Calculated properties

When a (100) film of FeIr2Rh (about 8 Å thick ({110} on the underlying tetragonal axes)) is calculated with DFT (PBEsol), the N(E) within ~0.2 eV of E_F is 1.226 states/eV per atom, the spin polarization near the Fermi level is -1.64 % and the largest local spin magnetic moment μ_spin is 2.952 μ_B.
When the (100) surface of Cu2InAlTe4 [I-4] (9.1 Å film) is calculated with r2SCAN meta-GGA, the calculated band gap is 1.02 eV.
When Sr6Au9Ag3Al10Cd2 [P1] (intermediate pair) is calculated with DFT (PBEsol), the N(E) within ~0.4 eV of E_F is 0.474 states/eV per atom and the pair association energy (negative favors association) is 0.099 eV.
We ran r2SCAN+rVV10 on the point defect Ga_Si (next to 1 Hf, 3 Ni, 1 Si and 4 Zr) in Hf2ZrNi2Si3 [C2/m] (8.33% Ga doping) and found that its N(E) within ~0.4 eV of E_F is 0.516 states/eV per atom.
When the neutral point defect N_i in Hf6O [P-31m] (calculated in a cell of 28 atoms) is calculated with r2SCAN+D3(BJ)-ATM, the N(E) within ~0.4 eV of E_F is 0.532 states/eV per atom.
When B substituting for Ge in ZrGeO4 [I41/a] (1 in 8) is calculated with r2SCAN+rVV10, the M_tot per cell is 1 μ_B and the largest local spin magnetic moment μ_spin is 0.178 μ_B.
When HfZr2TiN4 [P-6m2] is calculated with DFT (PBEsol), the lowest ω_opt(Γ) (< 0 if imaginary) is 118.3 cm^-1.
We ran DFT (PBEsol) on Ca2Au2Al [C2/c] and found that its lowest ω_opt(Γ) (< 0 if imaginary) is 49.80 cm^-1.